Calculated properties

r2SCAN predicts that interstitial aluminum (Alᵢ) in silicon (charge +2, Td symmetry) has a mean distance from Al to 4 Si neighbours (for the defect's Al, 64-site cell, one k-point) of 2.474 Å and a net spin moment of 1 μB.